harmonic transition-state theory on RPBE//rev-vdW-DF2 predicts that Ir(acac)(CO)2* → Ir(CH3C(O)CC(CH3)O)(CO)2* + H* on Ir(211) with an Al precoverage of 4.4 per nm² (1.82 nm² cell, acac: acetylacetonate) (remark: an adsorbed state may be short-lived; only an estimate, as no saddle converged; may be too fast, as any rise to the separated fragments isn't counted) has a log10 of the forward rate constant in s⁻¹ (200 °C) of 1.6, a log10 of the forward rate constant in s⁻¹ (300 °C) of 3.1 and a log10 of the forward rate constant in s⁻¹ (400 °C) of 4.1.